Computed values

crystal; symmetry; system; theory; net μ_spin per cell [μB]; highest spin moment of any atom [μB]
MgAlNO; Pca21; Cu substituting for Mg, 1 in 8; v2-sregTM; 0.995; 0.566